DFT results

formula, case, theory, remark, result
Si–Si bond scission by aqueous HF2⁻ in Si(OH)3-Si(SiH3)(GeH3)2 (SiGe cluster model), "3 further explicit waters, etchant at 1 mol/L, associative path", LC-ωPBE-D3(BJ)/SMD//B3LYP-D4, this method missed its lab check, "relative Gibbs energy of the pre-reactive complex (25 °C, separated reactants as zero) 8.0 kJ mol⁻¹; Gibbs free energy change at 25 °C from the separated reactants to transition state 1 (Si-F bond-forming step) 59.3 kJ mol⁻¹; G_rel of the 1st intermediate (adduct, T = 25 °C, referenced to separated reactants) 33.0 kJ mol⁻¹; relative Gibbs energy of TS2 (Si-Si cleavage, 25 °C, separated reactants = 0) 56.7 kJ mol⁻¹; ΔG of the second intermediate vs. separated reactants (bond broken, new group bound to the center, 25 °C) 32.5 kJ mol⁻¹; free energy of the third activated complex (H transfer) relative to the sum of the individual reactant free energies at 25 °C 36.8 kJ mol⁻¹"
"aqueous reaction Ti(OH)3-NHTi(OH)3 + F⁻ (Ti–N cleavage, cluster model of an oxidized Ti nitride surface)", "3 further explicit waters, etchant at 1 mol/L, a path on which the metal first binds the new group", r2SCAN-D4/SMD//B3LYP-D4, "this method missed its lab check; includes the metal's uptake of water; the metal may hold too few waters; forms with a further bridge, which can be much lower, were left out", "relative Gibbs energy of the pre-reactive complex (25 °C, separated reactants as zero) -30.0 kJ mol⁻¹; ΔGPC relative to isolated reactants (T = 25 °C) -109.7 kJ mol⁻¹"
the aqueous oxidation of the Si-Ge bond of SiH(OH)2-GeH3 (a cluster model of SiGe) by H2O2 with F⁻, "3 further explicit waters, etchant at 1 mol/L, its parts already together, multistep oxidation", ωB97M-V/SMD//B3LYP-D4, this method missed its lab check, "relative Gibbs energy of the pre-reactive complex (25 °C, separated reactants as zero) 7.7 kJ mol⁻¹; Gibbs free energy change at 25 °C from the separated reactants to transition state 1 (Si-F bond-forming step) 31.2 kJ mol⁻¹; G_rel of the 1st intermediate (adduct, T = 25 °C, referenced to separated reactants) 21.7 kJ mol⁻¹; ΔG of the second intermediate vs. separated reactants (bond broken, new group bound to the center, 25 °C) -7.8 kJ mol⁻¹; Gibbs energy of the third transition state relative to the separated reactants (Ge-O forms, O-O breaks and 2 H transfers, 25 °C) 43.2 kJ/mol; ΔGPC relative to isolated reactants (T = 25 °C) -466.4 kJ mol⁻¹"
"the aqueous cleavage of the Si-C bond of SiF3-C2H5 (a cluster model of a low-k film, as made or after a plasma) by water", "3 further explicit waters, in pure water, associative path", ωB97M-V/SMD//B3LYP-D4, this method missed its lab check, "relative Gibbs energy of the pre-reactive complex (25 °C, separated reactants as zero) 23.4 kJ mol⁻¹; Gibbs energy of the addition intermediate at 25 °C measured from the isolated reactants 33.5 kJ mol⁻¹; Gibbs free energy change from the separate reactants to transition state 2 (Si–C bond rupture with 2 H transfers) at 25 °C 148.3 kJ mol⁻¹; ΔGPC relative to isolated reactants (T = 25 °C) -66.5 kJ mol⁻¹"
the aqueous oxidation of the Si-Si bond of Si(NH2)3-SiH3 (a cluster model of silicon-rich nitride) by H2O2, "3 further explicit waters, etchant at 1 mol/L, multistep oxidation", PBE0-D3(BJ)/SMD//B3LYP-D4, this method missed its lab check, "relative Gibbs energy of the pre-reactive complex (25 °C, separated reactants as zero) 3.1 kJ mol⁻¹; Gibbs free energy change at 25 °C from the separated reactants to transition state 1 (Si-O bond-forming step) 46.9 kJ mol⁻¹; Gibbs energy of the addition intermediate at 25 °C measured from the isolated reactants -9.5 kJ mol⁻¹; free energy of the second transition state (formation of the Si-O bond with cleavage of the Si-Si and O-O bonds) with respect to the isolated reactants at 25 °C 20.2 kJ mol⁻¹; ΔGPC relative to isolated reactants (T = 25 °C) -556.2 kJ mol⁻¹"
"oxidation of the Ge-Ge bond of cluster-model germanium, Ge(GeH3)3-GeH3, by H2O2 with added NH3 in water", "3 further explicit waters, etchant at 1 mol/L, its parts already together, one-step oxidation", ωB97M-V/SMD//B3LYP-D4, this method missed its lab check, "relative Gibbs energy of the pre-reactive complex (25 °C, separated reactants as zero) 25.8 kJ mol⁻¹; ΔGPC relative to isolated reactants (T = 25 °C) -313.5 kJ mol⁻¹"
aqueous cleavage of the Si-P bond of SiH2(OH)-PH2 (a cluster model of phosphorus-doped silicon) by acid hydrolysis with H3O⁺, "3 further explicit waters, etchant at 1 mol/L, direct path with no adduct", ωB97M-V/SMD//B3LYP-D4, "this method missed its lab check; probably too high, as the hydronium must stay beside the bond", "relative Gibbs energy of the pre-reactive complex (25 °C, separated reactants as zero) 36.9 kJ mol⁻¹; Gibbs free energy of the first transition state (H transfer) relative to the separated reactants at 25 °C 80.6 kJ mol⁻¹; Gibbs energy of the uncleaved intermediate referenced to infinitely separated reactants at 25 °C 58.0 kJ mol⁻¹; ΔGPC relative to isolated reactants (T = 25 °C) -35.2 kJ mol⁻¹"
Si-Si bond oxidation by H2O2 in water (silicon cluster model SiH(SiH3)2-SiH3), "6 further explicit waters, etchant at 1 mol/L, multistep oxidation", PBE0-D3(BJ)/SMD//B3LYP-D4, this method missed its lab check, "relative Gibbs energy of the pre-reactive complex (25 °C, separated reactants as zero) 33.1 kJ mol⁻¹; G(TS1) − ΣG(isolated reactants) at 25 °C (Si–O bond formation and 2 H transfers) 93.9 kJ mol⁻¹; Gibbs energy of the uncleaved intermediate referenced to infinitely separated reactants at 25 °C 87.2 kJ mol⁻¹; ΔG‡ of TS2 for Si–O formation with Si–Si cleavage, O–O cleavage and H transfer at 25 °C, measured from the separated reactants 107.7 kJ mol⁻¹; ΔGPC relative to isolated reactants (T = 25 °C) -425.0 kJ mol⁻¹"
Si-N cleavage reaction in silicon nitride wet etching by aqueous OH⁻ (model cluster Si(OH)3-NHSiF3), "3 further explicit waters, etchant at 1 mol/L, associative path", ωB97M-V/SMD//B3LYP-D4, this method missed its lab check, "relative Gibbs energy of the pre-reactive complex (25 °C, separated reactants as zero) -22.5 kJ mol⁻¹; ΔG_TS1 referenced to the separate reactants (Si–O bond making and H transfer, T = 25 °C) 36.2 kJ mol⁻¹; Gibbs energy of the addition intermediate at 25 °C measured from the isolated reactants 0.8 kJ mol⁻¹"
Si-H bond cleavage in Si(SiH3)3-H (Si cluster model) by aqueous HF, "1 further explicit water, etchant at 1 mol/L, direct path with no adduct", LC-ωPBE-D3(BJ)/SMD//B3LYP-D4, this method missed its lab check, "relative Gibbs energy of the pre-reactive complex (25 °C, separated reactants as zero) 23.1 kJ mol⁻¹; relative Gibbs free energy of the TS for Si–F formation, Si–H cleavage and 2 H transfers at 25 °C (separated reactants = 0) 162.8 kJ mol⁻¹; ΔGPC relative to isolated reactants (T = 25 °C) -18.4 kJ mol⁻¹"
"acidic hydrolytic cleavage of the Ge-O bond joining GeF3 and OSi(OH)3 by H3O⁺ in aqueous solution, as a cluster model of germanium silicate", "3 further explicit waters, etchant at 1 mol/L, associative path", PBE0-D3(BJ)/SMD//B3LYP-D4, this method missed its lab check, "relative Gibbs energy of the pre-reactive complex (25 °C, separated reactants as zero) 28.5 kJ mol⁻¹; ΔG_TS1 referenced to the separate reactants (Ge–O bond making and H transfer, T = 25 °C) 32.5 kJ mol⁻¹; G_rel of the 1st intermediate (adduct, T = 25 °C, referenced to separated reactants) 7.4 kJ mol⁻¹; free energy of the second transition state (formation of the Ge–O bond) relative to the isolated reactants at 25 °C 22.7 kJ mol⁻¹; Gibbs free energy change from the separated reactants to the second intermediate, an adduct, at 25 °C 1.3 kJ mol⁻¹; relative free energy ΔG of the adduct INT3 at 25 °C with the separated reactants as reference 2.5 kJ mol⁻¹"
aqueous cleavage of the Si-Si bond of SiH(OSiH3)2-SiH3 (a cluster model of silicon's native oxide) by F⁻ with NH4⁺, "3 further explicit waters, etchant at 1 mol/L, its parts already together, associative path", ωB97M-V/C-PCM//B3LYP-D4, this method missed its lab check, "relative Gibbs energy of the pre-reactive complex (25 °C, separated reactants as zero) 33.8 kJ mol⁻¹; Gibbs free energy change at 25 °C from the separated reactants to transition state 1 (Si-F bond-forming step) 38.6 kJ mol⁻¹; G_rel of the 1st intermediate (adduct, T = 25 °C, referenced to separated reactants) 28.0 kJ mol⁻¹; relative Gibbs energy of TS2 (Si-Si cleavage, 25 °C, separated reactants = 0) 58.4 kJ mol⁻¹; ΔG of the second intermediate vs. separated reactants (bond broken, new group bound to the center, 25 °C) 37.6 kJ mol⁻¹; G(TS3, 2 H transfers) − ΣG(isolated reactants) at 25 °C 52.2 kJ mol⁻¹"